- gaseous CuCl(thf)⁺, doublet, cation of: chloro(tetrahydrofuran)copper: ωB97X-D3(BJ) ZPE 3.296 eV
- gaseous VO2Br⁺, doublet, cation of: bromodioxovanadium: ωB97X-D3(BJ) ZPE 0.198 eV
- gaseous GaMe2(SH)⁻, doublet, anion of: dimethyl(sulfanyl)gallium: ωB97X-D3(BJ) ZPE 2.155 eV
- gaseous YCl2⁻, singlet, anion of: yttrium dichloride: ωB97X-D3(BJ) ZPE 0.038 eV